DFT results

1. CoPtNi2 in #99, Ir(Pt), on 1 of 8 sublattice sites: GGA-PBEsol N(E) within ~0.4 eV of EF 1.355 states/eV per atom, spin polarization near EF -49.14 %, total spin moment per cell 26.48 μB, maximum local spin moment 1.798 μB
2. TiV3C2P2 in #156, As(P) (next to 3 Ti and 3 V), on 1 of 8 sublattice sites: TM N(E) within ~0.4 eV of EF 0.389 states/eV per atom
3. Y4ZnAl3 in #123, Hf(Y) (next to 4 Al and 4 Zn), x_Hf = 6.25%: GGA-PBEsol N(E) within ~0.4 eV of EF 0.588 states/eV per atom
4. Ti6ZnBi in #187, Pb(Bi), on 1 of 6 sublattice sites: GGA-PBEsol (remark: doubtful: the average over energy may be far from the value at the Fermi level itself, and can even change the other way) N(E) within ~0.4 eV of EF 1.197 states/eV per atom
5. LiCu3MnSe4 in P-43m: DFT-LDA N(E) within ~0.4 eV of EF 0.427 states/eV per atom, spin polarization near EF 86.81 %, maximum local spin moment 2.949 μB
6. TiPd9Te2 in #123, Ti(Te)^{0}, supercell size: 24 atoms: GGA-PBEsol N(E) within ~0.4 eV of EF 0.674 states/eV per atom
7. diiron silicide in #164: r2SCAN+rVV10 (remark: doubtful) N(E) within ~0.4 eV of EF 0.420 states/eV per atom, spin polarization near EF 34.55 %, maximum local spin moment 2.803 μB
8. AlB2-type NbB2 in P6/mmm, La substituting for Nb, 1 in 8: HSE N(E) within ~0.4 eV of EF 0.290 states/eV per atom
9. HfTa2Pt2S10 in P-1, Cl substituting for S (next to 1 Hf and 2 Ta), 1 in 20: rev-vdW-DF2 N(E) within ~0.4 eV of EF 0.339 states/eV per atom
10. MgTiPd in P4/nmm, neutral Ti vacancy, 54-atom cell: AM05 N(E) within ~0.4 eV of EF 0.673 states/eV per atom
11. MgCo2O3 in Immm: GGA-PBEsol (remark: not the ground state) N(E) within ~0.4 eV of EF 0.906 states/eV per atom, maximum local spin moment 2.554 μB
12. Sc4Sb3S in #65: vdW-DF3-opt2 N(E) within ~0.4 eV of EF 0.375 states/eV per atom
13. W in Pm-3n, Ni substituting for W (12-fold site), 1 in 32: v2-sregTM N(E) within ~0.4 eV of EF 0.466 states/eV per atom
14. Mg2WPd9 in #123, Pd(W)^{0}, supercell size: 48 atoms: r2SCAN+SOC N(E) within ~0.4 eV of EF 0.748 states/eV per atom
15. MnWO4 in P-1: GGA-PBEsol N(E) within ~0.4 eV of EF 0.300 states/eV per atom, maximum local spin moment 3.800 μB; vs measured: MnWO4 (P2/c): ordered moment = 4.42 μB (for Mn)
16. NbIrCu4 in #216, V(Ir)^{0}, supercell size: 24 atoms: SCAN+rVV10 N(E) within ~0.4 eV of EF 0.447 states/eV per atom
17. Ta4NbCN4 in #156: DFT-LDA N(E) within ~0.4 eV of EF 0.320 states/eV per atom
18. PdAu5Cu8 in Cmmm: GGA-PBEsol (remark: doubtful: it relaxed to a cell whose proportions differ from the given one's by over 8%) N(E) within ~0.4 eV of EF 0.293 states/eV per atom, mixing energy relative to Au3Cu4 and Pd3Cu4 in the I4/mmm structure -8.405 meV atom⁻¹
19. Ba2Pd4As3Bi in #21, Cu(Pd) (site 2 of 3), on 1 of 12 sublattice sites: HSE N(E) within ~0.4 eV of EF 0.415 states/eV per atom
20. La8AsSe4S3 in #166, Sr(La) (next to 3 S and 3 Se), on 1 of 16 sublattice sites: r2SCAN+SOC N(E) within ~0.4 eV of EF 0.490 states/eV per atom
21. K2HfTaO6 in #225: GGA-PBEsol N(E) within ~0.4 eV of EF 0.494 states/eV per atom
22. Pd3InAs in #1: optB88-vdW N(E) within ~0.4 eV of EF 0.392 states/eV per atom
23. corundum-type vanadium sesquioxide, H(O), x_H = 16.7%: rSCAN (remark: doubtful: the average over energy may be far from the value at the Fermi level itself, and can even change the other way) N(E) within ~0.4 eV of EF 0.372 states/eV per atom
24. Ni4Au2Cu3 in #12: GGA-PBEsol N(E) within ~0.4 eV of EF 1.243 states/eV per atom, spin polarization near EF -21.41 %, maximum local spin moment 0.246 μB